Simulation summary

alpha-AlF3, C substitutional on Al / r2SCAN with HSE06 band edges (remark: a charge may not be stable; an unsure finite-size correction; the host's gap may be too narrow; this method missed its lab check) / transition level above valence band (-3/-4): 10.23 eV / transition level below conduction band (-3/-4): 0.28 eV
zircon-type HfSiO4, Er substitutional on Si / DD-RSH-CAM (remark: the carriers may be the host's own; a charge may not be stable; this method missed its lab check; 4f levels left out) / transition level above valence band (+3/+2): 1.26 eV / transition level below conduction band (+3/+2): 7.63 eV
cubic BAs, interstitial Au atom / r2SCAN with HSE06 band edges (remark: a lower state may be missing; not converged with the cell's size; spin-orbit coupling matters here, and is left out; less sure for a partly filled d or f shell; a charge may not be stable) / transition level above valence band (0/-1): 1.49 eV / transition level below conduction band (0/-1): 0.34 eV
HfZrO4 (P-1, #2), interstitial Ta atom, alloy with ordered site occupancies / r2SCAN with HSE06 band edges (remark: a lower state may be missing; spin-orbit coupling matters here, and is left out; less sure for a partly filled d or f shell; the host's gap may be too narrow) / transition level above valence band (0/-1): 4.75 eV / transition level below conduction band (0/-1): 0.63 eV
zinc-blende GaP (F-43m), vacancy of P, net spin 1 μB at charge -2 and 0 μB at charge -3 / DD-r2SCAN (remark: one charge is never the lowest (negative U); the same atoms are lower as another defect) / transition level above valence band (-2/-3): 2.07 eV / transition level below conduction band (-2/-3): 0.28 eV
wurtzite BeO (P63mc), Li on Be's site next to interstitial H, in its lowest form at each charge / HSEsol (remark: not checked against measurements) / transition level above valence band (+1/0): 0.09 eV / pressure coefficient of the transition level's height above the valence band (+1/0): 0 meV/GPa / pressure coefficient of the transition level's depth below the conduction band (+1/0): 50 meV/GPa
an extra Ti atom in fluorosilicate glass (SiOF) with 7% F, mean over cells' lowest sites / PBEsol on r2SCAN geometries (remark: not checked against measurements; the glass is a bond-switching model) / transition level above valence band (+3/+2): 0.42 eV / transition level above valence band (+2/+1): 2.25 eV / transition level above valence band (+1/0): 4.07 eV
monoclinic HfO2, Hf vacancy paired with a W substitutional on Hf, spin-polarized, total moment 0 μB at charge state -2 and 1 μB at charge state -3 / DD-r2SCAN / transition level above valence band (-2/-3): 4.29 eV / transition level below conduction band (-2/-3): 2.29 eV
rutile SnO2 (P42/mnm), Re on Sn's site, net spin 0 μB at charge +3 and 1 μB at charge +2 / hybrid DFT (HSE06) / transition level above valence band (+3/+2): 0.45 eV / transition level below conduction band (+3/+2): 2.42 eV
diamond-cubic Ge (Fd-3m, #227), Ga–vacancy pair, lowest formation energy configuration for each q / DD-r2SCAN (remark: the spin is unsure) / transition level above valence band (0/-1): 0.11 eV / pressure coefficient of the transition level's height above the valence band (0/-1): -2 meV/GPa / pressure coefficient of the transition level's depth below the conduction band (0/-1): 50 meV/GPa
MgZn7Se8 (F-43m, #216), Ge substitutional on Se, ordered alloy, 16e site, 4 Zn neighbours at a mean 2.47 Å / DD-RSH-CAM / transition level above valence band (0/-1): 1.80 eV / transition level below conduction band (0/-1): 1.41 eV / transition level above valence band (-1/-2): 2.61 eV / transition level below conduction band (-1/-2): 0.60 eV
Mg3CdTe4 (P-43m, #215), Y substitutional on Mg, alloy with ordered site occupancies / DD-RSH-CAM (remark: the carriers may be the host's own; spin-orbit coupling matters here, and is left out; this method missed its lab check) / transition level above valence band (+1/-1): 2.92 eV / transition level below conduction band (+1/-1): 0.44 eV
tetragonal BaTiO3, Se substitutional on O, lattice site of multiplicity 1 and Wyckoff letter b, bonded to 2 Ti, bond lengths averaging 2.05 Å / r2SCAN with HSE06 band edges (remark: the perfect host is probably unstable at 0 K; the host's gap is unsure) / transition level above valence band (+4/+2): 1.15 eV / transition level below conduction band (+4/+2): 2.15 eV / transition level above valence band (+2/0): 1.37 eV / transition level below conduction band (+2/0): 1.93 eV
MgO (Fm-3m, #225), Ni substitutional on Mg, spin-polarized, total moment 0 μB at charge state +2 and 1 μB at charge state +1 / DFT (r2SCAN) (remark: this method missed its lab check) / transition level above valence band (+2/+1): 0.33 eV / transition level below conduction band (+2/+1): 5.36 eV
α-Al2O3 (R-3c), C on O's site next to Ge on Al's site, in its lowest form at each charge / DFT (r2SCAN) (remark: not checked against measurements) / transition level above valence band (0/-1): 3.71 eV / pressure coefficient of the transition level's height above the valence band (0/-1): 13 meV/GPa / pressure coefficient of the transition level's depth below the conduction band (0/-1): 37 meV/GPa
α-quartz GeO2 (P3121, #152), Pt substitutional on Ge / DD-RSH-CAM (remark: spin-orbit coupling matters here, and is left out; less sure for a partly filled d or f shell; the host's gap may be too wide) / transition level above valence band (-2/-4): 7.93 eV / transition level below conduction band (-2/-4): 0.45 eV
wurtzite AlN (P63mc), Ir on Al's site, net spin 0 μB at charge +2 and 1 μB at charge +1 / hybrid DFT (HSE06) / transition level above valence band (+2/+1): 1.59 eV / transition level below conduction band (+2/+1): 4.01 eV
Si2CN4 (Aea2, #41), Fe substitutional on C / DD-RSH-CAM (remark: less sure for a partly filled d or f shell; the carriers may be the host's own; a charge may not be stable; this method missed its lab check) / transition level above valence band (-1/-3): 5.58 eV / transition level below conduction band (-1/-3): 1.88 eV / transition level above valence band (-3/-4): 6.74 eV / transition level below conduction band (-3/-4): 0.72 eV
zincite (ZnO), O vacancy paired with a Cu substitutional on Zn, spin-polarized, total moment 1 μB at charge state 0 and 0 μB at charge state -1 / DFT (r2SCAN) (remark: one charge is never the lowest (negative U); this method missed its lab check) / transition level above valence band (0/-1): 0.81 eV / transition level below conduction band (0/-1): 0.45 eV
rhombohedral Sb2Te3 (R-3m, #166), Li substitutional on Sb / HSE06 + a hydrogenic model with r2SCAN's band mass (remark: an unsure finite-size correction; spin-orbit coupling matters here, and is left out; this method missed its lab check) / transition level above valence band (0/-1): 0.00 eV / transition level below conduction band (0/-1): 0.47 eV / transition level above valence band (-1/-2): 0.00 eV / transition level below conduction band (-1/-2): 0.47 eV
Ga7AlAs8 (F-43m), Sr on Ga's site, an ordered alloy, on the 24g site with 4 As neighbours at a mean 2.46 Å / hybrid DFT (HSE06) (remark: spin-orbit coupling matters here, and is left out; may be too deep; not checked against measurements) / transition level above valence band (0/-1): 0.40 eV / transition level below conduction band (0/-1): 1.08 eV
zinc-blende GaAs (F-43m), Si on Ga's site next to interstitial H, in its lowest form at each charge / hybrid DFT (HSE06) (remark: the pair may not be bound) / transition level above valence band (+2/0): 0.27 eV / pressure coefficient of the transition level's height above the valence band (+2/0): -42 meV/GPa / pressure coefficient of the transition level's depth below the conduction band (+2/0): 160 meV/GPa
4H-SiC, Sc substitutional on Si paired with an As substitutional on Si, lowest formation energy configuration for each q / DD-r2SCAN (remark: not checked against measurements) / transition level above valence band (+1/0): 0.41 eV / pressure coefficient of the transition level's height above the valence band (+1/0): 4 meV/GPa / pressure coefficient of the transition level's depth below the conduction band (+1/0): -1 meV/GPa
wurtzite CdSe (P63mc), Pb on Cd's site / G0W0 from r2SCAN + r2SCAN+rVV10 relaxation energies (remark: spin-orbit coupling matters here, and is left out; not converged with the cell's size; not checked against measurements) / transition level above valence band (+1/0): 0.77 eV
MgZnSe2 (P-4m2, #115), vanadium substitutional on Mg, alloy with ordered site occupancies / r2SCAN+rVV10 with HSE06 band edges (remark: less sure for a partly filled d or f shell; the host's gap may be too narrow; this method missed its lab check) / transition level above valence band (+1/0): 1.79 eV / transition level below conduction band (+1/0): 1.15 eV
Al replacing one Sn atom in isolated 1L puckered SnSe / rev-vdW-DF2 (remark: the same atoms are lower as another defect; such values missed their lab check) / transition level above valence band (0/-1): 0.85 eV / transition level below conduction band (0/-1): 0.16 eV / transition level relative to the vacuum level (0/-1): -3.68 eV
cubic SrTiO3, Re substitutional on Sr / r2SCAN with HSE06 band edges (remark: spin-orbit coupling matters here, and is left out; less sure for a partly filled d or f shell; a charge may not be stable; the host's gap is unsure) / transition level above valence band (+4/+3): 2.30 eV / transition level below conduction band (+4/+3): 1.03 eV / transition level above valence band (+3/+2): 2.48 eV / transition level below conduction band (+3/+2): 0.85 eV
CaF2 (Fm-3m, #225), Na substitutional on Ca, spin-polarized, total moment 2 μB at charge state +1 and 1 μB at charge state 0 / DD-r2SCAN / transition level above valence band (+1/0): 2.70 eV / transition level below conduction band (+1/0): 10.06 eV
In3AlAs4 (P-43m, #215), interstitial K atom, alloy with ordered site occupancies / HSE06 + a hydrogenic model with r2SCAN's band mass (remark: a lower state may be missing; spin-orbit coupling matters here, and is left out; this method missed its lab check) / transition level above valence band (+1/0): 1.04 eV / transition level below conduction band (+1/0): 0.00 eV
GaAlSb2 (P-4m2, #115), interstitial Na atom, alloy with ordered site occupancies / HSE06 + a hydrogenic model with r2SCAN's band mass (remark: a lower state may be missing; spin-orbit coupling matters here, and is left out; this method missed its lab check) / transition level above valence band (+1/0): 1.08 eV / transition level below conduction band (+1/0): 0.01 eV
MgAl2O4 spinel (Fd-3m), Ta on Mg's site / G0W0 from r2SCAN + r2SCAN relaxation energies (remark: spin-orbit coupling matters here, and is left out; less sure for a partly filled d or f shell; an unsure finite-size correction; the host's gap may be too narrow; not converged with the cell's size; not checked against measurements) / transition level above valence band (+3/+2): 4.42 eV
α-GaN, N vacancy paired with a Mn substitutional on Ga, lowest formation energy configuration for each q / DFT (r2SCAN) (remark: not checked against measurements) / transition level above valence band (+1/0): 0.61 eV / pressure coefficient of the transition level's height above the valence band (+1/0): -2 meV/GPa / pressure coefficient of the transition level's depth below the conduction band (+1/0): 37 meV/GPa